Computed values

formula  space group  functional  remark  enthalpy of mixing ΔH_mix from the P-3m1 end members PdTe2 and HfTe2 [meV atom⁻¹]
HfPd2Te6  R-3, no. 148  DFT-PBEsol  doubtful: the cell and its end members may not have kept one structure  130.8